At the r2SCAN+rVV10 level, VS₂ (C2/m, monoclinic) shows an average Bader volume per V atom of 8.6 Å³ and an average Bader volume per S atom of 22.8 Å³.